Simulation summary

formula; system; theory; remark; C 1s XPS peak position on a Fermi-referenced binding-energy scale calibrated with one measured line [eV]
bare C54-TiSi2(001); C atom (bonded to 2 C and F) of intact adsorbed hexafluorobutadiene, coverage 0.64 per nm²; PBEsol ΔSCF on r2SCAN+rVV10 geometries; "its lab check passed, but had no case like this; the thin slab distorts; the surface is metastable, as it has a lower form; at best metastable, as a reacted form is lower"; 287.38
Ru(0001) with one fcc-bound H atom per top-layer Ru atom; "C atom (in CH3O; bonded to 3 H and O) of reacted HCHO (turned into CH3O (with H from the slab, on Ru)), adsorbed at an areal density of 0.99/nm²"; r2SCAN ΔSCF on r2SCAN+rVV10 geometries; other products may be lower; 286.01